We ran DFT (r2SCAN) on CsAg2HgF8 (P-1) and found that its calculated band gap is 0.00 eV.

We ran hybrid DFT (HSE06) on C₁₂H₁₂N₄O₈P₂Zn₂ (#14) and found that its calculated band gap is 4.63 eV.

We ran hybrid DFT (HSE06) on RhOsCe₂As₂O₂ (#115) and found that its calculated band gap is 0.00 eV.

When Na3NiSc2O6 (C2/m) is calculated with hybrid DFT (HSE06), the calculated band gap is 2.14 eV.

When ZnBa₃Sb₂O₉ (#194) is calculated with hybrid DFT (HSE06), the calculated band gap is 4.13 eV.

When potassium perbromate (#62) is calculated with DFT (r2SCAN), the calculated band gap is 4.23 eV.

When C₂H₈Li₂N₁₀O₃ (#2) is calculated with r2SCAN+rVV10, the calculated band gap is 4.13 eV.

When ZnBa₂F₆ (#139) is calculated with hybrid DFT (HSE06), the calculated band gap is 7.34 eV.

We ran hybrid DFT (HSE06) on Cd3(AsO4)2 (P-1) and found that its calculated band gap is 3.32 eV.

We ran hybrid DFT (HSE06) on Y₃CmZr₄O₁₄ (#166) and found that its calculated band gap is 3.95 eV.

When CrBiF₆ (#148) is calculated with hybrid DFT (HSE06), the calculated band gap is 4.89 eV.

Measurements on ZrSe3 (ZrSe3 type, P21/m) find an optical gap of 1.25 eV. We ran hybrid DFT (HSE06) on zirconium triselenide (#63) and found that its calculated band gap is 1.00 eV.

We ran r2SCAN+rVV10 on C₂H₄F₂O₆Pb₂S₂ (#15) and found that its calculated band gap is 4.93 eV.

When C7H11Cl3O (P-1) is calculated with hybrid DFT (HSE06), the calculated band gap is 4.99 eV.

In experiments on Ge0.5Si0.5 (alloy, amorphous), the optical gap is 1.43 eV (film, hydrogenated a-Si,Ge:H, about 50 at.% Ge, magnetron sputtered, Tauc plot). We ran hybrid DFT (HSE06) on ordered Ge₀.₅Si₀.₅ (#164) and found that its calculated band gap is 0.73 eV.

We ran hybrid DFT (HSE06) on TcKH₂F₈ (#2) and found that its calculated band gap is 2.37 eV.

When Mg₂AgRb₃Cl₈ (#164) is calculated with hybrid DFT (HSE06), the calculated band gap is 5.09 eV.

When ZnSe (F-43m) is measured, the band gap is 2.7 eV (p-type). When zinc monoselenide (#136) is calculated with hybrid DFT (HSE06), the calculated band gap is 2.55 eV.

We ran DFT (r2SCAN) on ordered Sr₀.₇₅Ca₀.₂₅ClF (#99) and found that its calculated band gap is 6.30 eV.

We ran hybrid DFT (HSE06) on NH₆VP₂O₆ (#36) and found that its calculated band gap is 3.29 eV.

When Cs6CaS4 (P63mc) is calculated with hybrid DFT (HSE06), the calculated band gap is 2.95 eV.

We ran hybrid DFT (HSE06) on Cd₂MgK₃Cl₉ (#164) and found that its calculated band gap is 4.19 eV.

When Hg₂Ag₃Cl₈ (#12) is calculated with r2SCAN+rVV10, the calculated band gap is 0.00 eV.

We ran DFT (r2SCAN) on Ga₃ZnSr₆ (#11) and found that its calculated band gap is 0.00 eV.